r2SCAN meta-GGA predicts that HfSc2B6 (space group P6/mmm) has a formation energy of -0.98 eV per atom.
SevenNet-0 (machine-learned potential) gives BaSrCaF6 (space group Imm2) a formation energy of -3.87 eV per atom.
r2SCAN meta-GGA predicts that ZnPb5Se6 (space group C2/m) has a formation energy of -0.62 eV per atom.
HSE06 hybrid DFT gives In3BN2P2 (space group P-4m2) (remark: doubtful: it includes the strain energy of another functional's geometry) a formation energy of 0.05 eV per atom.